According to DFT-r2SCAN, an O atom (bonded to 1 Ga and 2 Zn; 3.28 Å from the defect) at interstitial H (charge -1; as H on metal; nearest metals Zn at 1.7 Å, Zn at 1.7 Å, Ga at 2.8 Å, Ga at 3.0 Å and Ga at 3.4 Å) in In-Ga-Zn oxide (amorphous, 1:3:2 metal atomic ratio) (remark: not checked against measurements; a learned potential made the glass; usually not the lowest form at this charge; without the cell's charged background, about 0.2 eV higher per unit of positive charge; with the core hole its sign may differ) has an initial-state O 1s core-level shift (CLS) from the mean O binding energy in the defect-free film of -0.47 eV and a ΔE_B(O 1s, initial state) with respect to the same site in the defect-free cell of 0.01 eV.
According to r2SCAN molecular dynamics, one impact of a neutral 8 eV He atom on clean W(100) (θ = 0° from the surface normal, impact parameter b = 1.19 Å (W, top layer) and 1.11 Å (W, depth 1.5 Å), T_slab = 0 K, depth = 0 at the topmost host atom, negative above) (remark: one trajectory, not a mean) has a ΔE_pot at 0.7 fs of 0.04 eV, a ΔE_pot at 4 fs of 0.14 eV, a ΔE_pot at 7.3 fs of 0.38 eV, a ΔE_pot at 10.8 fs of 1.10 eV, a ΔE_pot at 14.7 fs of 4.01 eV and a ΔE_pot at 19.4 fs of 3.65 eV.
At the scalar-relativistic r2SCAN level, an isolated pair of neutral Zn and As atoms (lowest electronic state found, head-on collision, by centre-of-mass energy) (remark: not checked against measurements) shows a classical turning point at 1 eV of 1.892 Å, a classical turning point at 3 eV of 1.728 Å, a classical turning point at 10 eV of 1.501 Å, a classical turning point at 30 eV of 1.262 Å, a classical turning point at 100 eV of 1.004 Å and a classical turning point at 300 eV of 0.797 Å.
At the r2SCAN+rVV10 level, the reaction O-Hf(NEtMe)3* + H2O → O-Hf(NEtMe)2(OH)* + HNEtMe (co-reactant's ligand exchange; following O-H* + Hf(NEtMe)4 → O-Hf(NEtMe)3* + HNEtMe; the grafted Hf is bonded to two O and one OH of the surface) on hydroxylated m-HfO2(001) with 7.6 bridging OH groups per nm² (A = 1.06 nm² per surface cell) shows a d(H–N) at the TS (bond formed) of 1.52 Å, a d(Hf–O) at the TS (bond formed) of 2.26 Å, a TS bond length of the O–H bond that is cleaved of 1.08 Å, a TS bond length of the Hf–N bond that is cleaved of 2.24 Å and a lower bound on the TS imaginary frequency of 272 1/cm.
According to transition-state theory on r2SCAN+rVV10, the reaction Hf(OtBu)4 → Hf(OtBu)3* + OtBu* (Hf(OtBu)4 = tetrakis(tert-butoxo)hafnium) at a full inhibitor layer of aniline (bound by aniline → C6H6N* + ½ H2; 5.4 per nm²), less one molecule per cell, on clean Cu(111) (1.48 nm² slab cell, gas phase at 10 Pa) (remark: not checked against measurements; a surface atom is drawn up, over an unknown barrier; from a constrained structure, not a true saddle; the inhibitors move aside, over an unknown barrier; with estimated vibrations) has a log10(A / s⁻¹) for the reaction from the adsorbed state at 250 °C of 12.7 and a common logarithm of the forward reaction rate coefficient (per second, from the adsorbed state) at 250 °C of -28.0.
At the r2SCAN+rVV10//rev-vdW-DF2 level, the reaction Ru(CH2CHCH2)(cod)* → Ru(cod)* + CH2CHCH2* on Ru(0001) (cod: 1,5-cyclooctadiene) (remark: the same calculation in rev-vdW-DF2 missed its lab check; the saddle has no imaginary mode on a rigid slab) shows an activation energy from the adsorbed reactant of 0.27 eV.
According to r2SCAN+rVV10, wurtzite Al0.75Sc0.25N doped with O (12.5% of anion sites), charge-compensated by cation vacancies (4.17% of cation sites) (zero stress, one Al34Sc12N42O6 special quasirandom structure (SQS), single-domain) (remark: not checked against measurements) has a piezoelectric modulus e33 of 2.01 C/m², a piezoelectric modulus e31 of -0.60 C/m², a piezoelectric modulus e15 of -0.24 C/m² and a substrate-clamped piezoelectric coefficient (e31,f) of -1.59 C/m².
At the harmonic transition-state theory on RPBE//rev-vdW-DF2 level, Al(CH3)3F* dissociation to Al(CH3)2F* + CH3* on Al3Ta(110)-Al shows a log10 of the forward rate constant in s⁻¹ at 200 °C of 8.7, a log10 of the forward rate constant in s⁻¹ at 300 °C of 9.3, a log10 of the forward rate constant in s⁻¹ at 400 °C of 9.7 and a 300 °C reverse rate constant per site at unit coverages, log10(k/s⁻¹) of 7.3.
According to DFT (LDA), rutile-structured TiO2 with In-for-Ti and F-for-O substitutions (1 and 1, respectively, per 8-f.u. supercell) (lowest-energy configuration found, relaxed to zero stress, space group Cm, parent rutile axes with a ≤ b) (remark: the same calculation in r2SCAN+rVV10 missed its lab check; undoped rutile TiO2 comes out much too soft) has an a-axis soft-mode frequency of 54 1/cm, a soft-mode frequency (E ∥ b) of 54 1/cm, a soft phonon frequency for polarization along c of 201 1/cm, a soft-mode dielectric strength normalised to the sum over all polar phonons (E ∥ a) of 0.36, a soft-mode fraction of the ionic dielectric constant along b of 0.36 and a relative contribution of the soft mode to the lattice dielectric constant along c of 0.14.
At the LC-ωPBE-D3(BJ)/SMD//B3LYP-D4 level, the aqueous cleavage of the Si-N bond of Si(NH2)3-NHSiH3 (a cluster model of silicon nitride) by HF with H3PO4 (3 further explicit waters, etchant at 1 mol/L, its parts already together, associative path) (remark: this method missed its lab check; probably overstates the barrier, as another protonated group would leave first; ωB97M-V's Si-N barriers are far below those from measured etch rates) shows an effective activation Gibbs energy at 25 °C (maximum rise above the lowest preceding minimum, reactants and off-path minima included) of 100.1 kJ/mol and a log10 k (Eyring, per bond, k in s⁻¹, 25 °C, 1 M preassociated etchant) of -4.7.
At the r2SCAN+rVV10 level, one CH4 molecule in Si36N22C28H54 model of a-SiCN:H at 39 at% H (bottleneck of one cell, d(center–nearest atom) = 1.97 Å in the unperturbed host, guest–host d_min = 1.91 Å for H···H) (remark: not checked against measurements; the glass is a bond-switching model; one of the path's saddles is unconfirmed, so the barrier may be too low) shows an overall permeation barrier along the optimal minimum-energy path (MEP) through the glass, referenced to the isolated gas species of 0.66 eV, an overall diffusion barrier along the optimal minimum-energy path (MEP) through the glass, referenced to the lowest-energy site of 0.87 eV and a permeation-barrier zero-point correction ΔE_ZPE of 0.11 eV.
According to DFT-r2SCAN, an O atom (bonded to 1 In and 3 Zn; 3.59 Å from the defect) at an O vacancy (charge 0; the missing O was bonded to 1 In and 3 Zn; nearest metals In at 1.7 Å, Zn at 1.8 Å, Zn at 1.9 Å, Zn at 2.3 Å and Zn at 3.4 Å) in amorphous In-Zn-O with In:Zn = 1:3 (remark: not checked against measurements; a learned potential made the glass; with the core hole its sign may differ) has an initial-state O 1s core-level shift (CLS) from the mean O binding energy in the defect-free film of -0.23 eV and a ΔE_B(O 1s, initial state) with respect to the same site in the defect-free cell of -0.03 eV.
According to ωB97X-D3(BJ), gaseous CrO2(NH2)2 (name: diamidodioxochromium) (remark: a structure keeps a stray imaginary mode) has a zero-point vibrational energy (ZPVE) of 1.579 eV.
According to ωB97M(2) with measured sublimation enthalpies, the reaction 1/3 Al(C2H5)3(g) + IrCl(CO)3(g) → Ir(s) + 1/3 AlCl3(g) + 1/2 C2H4(g) + 1/2 C2H6(g) + 3 CO(g) (remark: the same calculation in ωB97M-V missed its lab check) has a change in enthalpy on reaction, ΔH, at 298 K of 0.85 eV.
According to LAK on r2SCAN geometries, an O atom (bonded to 3 In and 1 Ga; 2.81 Å from the defect) at interstitial H (charge -1; as H on metal; nearest metals In at 1.9 Å, In at 2.0 Å, Ga at 3.0 Å, In at 3.1 Å and In at 3.4 Å) in amorphous In-Ga-O with In:Ga = 3:1 (remark: such values missed their lab check; a learned potential made the glass; usually not the lowest form at this charge; includes a lasting rearrangement of the glass) has an oxygen-17 quadrupolar coupling C_Q of -3.46 MHz.
At the ωB97M-V//ωB97X-D3(BJ) level, the gas-phase ion-pair formation e⁻ + nPrNH2 → CH3CH2CH2NH⁺ (rearranged) + H⁻ + e⁻ (parent molecule: propylamine) (remark: not checked against measurements) shows a 0 K thermochemical limit for the reaction of 8.58 eV.
At the transition-state theory on optB88-vdW//r2SCAN+rVV10 level, bis(cyclopentadienyl)dihydridomolybdenum adsorbed on a-Al2O3 (7.2 OH/nm²) (A = 1.11 nm² per cell) (remark: not checked against measurements; one patch of a glass that a learned potential made; the slab has a lower form) shows an Arrhenius E_a for molecular desorption at 250 °C of 1.14 eV, a log10 k_des (k_des in s⁻¹) for desorption of the intact molecule at 150 °C of 3.8, a log10 k_des (k_des in s⁻¹) for desorption of the intact molecule at 250 °C of 6.4, a log10 k_des (k_des in s⁻¹) for desorption of the intact molecule at 350 °C of 8.1 and a log10 k_des (k_des in s⁻¹) for desorption of the intact molecule at 450 °C of 9.4.
At the r2SCAN+rVV10 level, SiMe3F adsorbed on α-quartz SiO2(0001) with 9.7 geminal silanols per nm² (molecular adsorption, coverage 0.70 nm⁻²) (remark: this method missed its lab check) shows a ΔE_ads (negative means binding) of -0.49 eV.
At the RPBE//rev-vdW-DF2 level, the surface reaction Hacac(ads) → acac(ads) + H(ads) on Rh(111) (Hacac: acetylacetone (enol), acac: acetylacetonate) shows a transition-state energy relative to the gas-phase reactant of 1.17 eV.
According to r2SCAN-D4//ωB97X-D3(BJ), the gas-phase ion-pair formation e⁻ + SnMe(NH2)2 → SnMe(NH2)⁺ + NH2⁻ + e⁻ (remark: not checked against measurements) has a 0 K thermochemical limit for the reaction of 8.99 eV.
According to r2SCAN+rVV10, yttrium replacing aluminum paired with oxygen replacing nitrogen at the 180-degree domain wall on (10-10) in wurtzite AlN (zigzag IDB*, defect charge +1 e, positions (0.333, 0.667, 0) and (0.333, 0.667, -0.5) in fractions of the non-polar parent unit cell, 1 defect/93 Å² of domain wall, wall constrained to stay flat while moving) (remark: not checked against measurements; uncorrected for its images' field, which can attract the wall) has an easier-direction activation barrier for a domain-wall step across the defect of 3.601 eV, an E_a for the wall step through the defect, harder direction of 3.792 eV, a ΔE_barrier for the DW to pass the defect, overall, easier direction of 3.792 eV and an overall barrier to wall passage through the defect, higher-barrier direction of 3.801 eV.
According to CCSD(T)//PBE0-D3(BJ), the gas-phase reaction SiCl3N(C(CH3)(NCH(CH3)2))(CH(CH3)2) → CH3CH(CH3)NC(CH3)NC(CH3)CH3 + SiHCl3 (remark: the same calculation in ωB97M-V missed its lab check on main-group barriers) has an Eyring activation enthalpy at 298 K (single step) of 229.2 kJ/mol.
At the DFT-r2SCAN level, an O atom (bonded to 1 In, 1 Ga and 2 Zn; 3.91 Å from the defect) at interstitial H (charge +1; as a hydroxyl; nearest metals Zn at 2.2 Å, Zn at 2.4 Å, Zn at 2.7 Å, In at 2.7 Å and In at 2.9 Å) in InGaZnO4 (amorphous) (remark: not checked against measurements; a learned potential made the glass; without the cell's charged background, about 0.2 eV higher per unit of positive charge; with the core hole its sign may differ) shows an initial-state O 1s core-level shift (CLS) from the mean O binding energy in the defect-free film of 0.28 eV and a ΔE_B(O 1s, initial state) with respect to the same site in the defect-free cell of 0.02 eV.
At the r2SCAN+rVV10 level, S on the Mo sublattice in 2D Janus MoSSe (2H, free-standing monolayer) (remark: not checked against measurements) shows a formation energy when neutral (from α-S and bcc Mo) of 5.86 eV.
At the harmonic transition-state theory on r2SCAN+rVV10//rev-vdW-DF2 level, SiBr2I* decomposition to SiBrI* + Br* on the Si termination of C49-TiSi2(021) in the a < c < b cell setting (remark: the same calculation in rev-vdW-DF2 missed its lab check on barriers; the surface itself rearranges; the barrier may be far too high, as the path may not begin at the reactant's lowest pose) shows a 300 °C reverse rate constant per site at unit coverages, log10(k/s⁻¹) of 1.5.
According to rev-vdW-DF2 on r2SCAN+rVV10 geometries, the reaction Si-N + HF → Si-F + H-N of one molecule with one Si-N bond in Si-rich a-SiN:H with 13 at.% H (Si52N56H16 model) (one typical bond, r = 1.75 Å, θ(Si–N–Si) = 118°/127° to it, nearest neighbors of attacked Si: 4 N, of leaving N: 3 Si) (remark: barely checked against measurements; the glass is a bond-switching model; probably about 0.2 eV too low, to judge by coupled cluster on molecules; the attacked bond doesn't fully break; a higher saddle may lie on the way) has a saddle-point energy (isolated molecule + pristine glass taken as zero) of 1.09 eV and an E_TS − E(lowest state of the molecule beside the bond) of 1.63 eV.
According to DFT (LDA), P42/nmc-phase HfO2 with 75% Zr on the cation sublattice, dopants filling neighbouring cation planes one by one, the planes normal to the c axis of the polar phase (variable-cell relaxation to zero stress, Zr24Hf8O64 supercell) has a calculated energy gap (counting any defect levels) of 4.0 eV.
At the r2SCAN on r2SCAN+rVV10 geometries level, an O atom (bonded to 2 Si of the surface) of adsorbed atomic O on clean NiSi(010) (Pnma setting, b the shortest axis) (adsorbed at an areal density of 0.89/nm²) (remark: the thin slab distorts; the surface is metastable, as it has a lower form; a bond of the surface opens) shows an atoms-in-molecules (AIM) charge on O in the ground state of -1.59 e, a final-state partial charge on O from Bader analysis, including the charge of the core hole of -0.98 e and a core-hole-induced increase in the adsorbate's Bader electron count (overestimates CT) of 0.40.
According to HSE06 on r2SCAN geometries, an In atom (neighbours O at 2.14, 2.15, 2.27 and 2.30 Å; nearest metal Zn at 3.29 Å; 2.18 Å from the defect) with the most spin in its sphere at an O vacancy (charge +1; the missing O was bonded to 1 In and 3 Zn; nearest metals In at 2.2 Å, Zn at 2.2 Å, Zn at 2.3 Å, Zn at 2.5 Å and Zn at 3.7 Å) in In-Ga-Zn oxide (amorphous, 2:1:2 metal atomic ratio) (remark: not checked against measurements; a learned potential made the glass; it may ionize in a larger cell; this method's Ga and In couplings were 30 to 70% too small in two measured radicals; the isotropic part lacks core polarization; this form is never the stable one in HSE06) has an A_iso(¹¹⁵In) of 5157 MHz, an A_min(¹¹⁵In) (hyperfine principal value of smallest magnitude) of 5081 MHz, an A_mid(¹¹⁵In) (hyperfine principal value of intermediate magnitude) of 5087 MHz and a ¹¹⁵In hyperfine coupling tensor principal component (largest in magnitude) of 5303 MHz.
At the rev-vdW-DF2 level, CH3NCH2 adsorbed on Ni-terminated δ-Ni2Si(100) (axes b < a < c) (remark: this method missed its lab check) shows a binding energy to the surface (negative if bound) of -1.50 eV and a formation energy relative to CH4(g), NH3(g) and H2(g) of 1.61 eV.
According to DD-r2SCAN, As(N) in beta-N4Si3 in P6_3/m (at the N site with 3 Si neighbors (average distance 1.74 Å), spin moment 1 μB in the -3 charge state and 0 μB in the -4 charge state) (remark: it has rearranged away from the named sites; one charge is never the lowest (negative U); an unsure charge correction; such values missed their lab check) has an emission bandwidth at 0 K for hole capture by a center of charge -4 of 0.48 eV.
At the r2SCAN+rVV10//rev-vdW-DF2 level, the (111) AlRu surface in Pm-3m (outer planes as cut: Al/Ru/Al/Ru at depths of 0.0/0.9/1.7/2.6 Å) (remark: not checked against measurements) shows a surface formation energy (at mid-range chemical potentials) of 2.9 J/m^2.